First-principles data

## BaSrCo₄O₆ (space group C2/m, #12)
r2SCAN+rVV10 results
remark: doubtful: the cell and its end members may not have kept one structure
mixing enthalpy with respect to Cmmm SrCo₂O₃ and Cmmm BaCo₂O₃: 5.460 meV per atom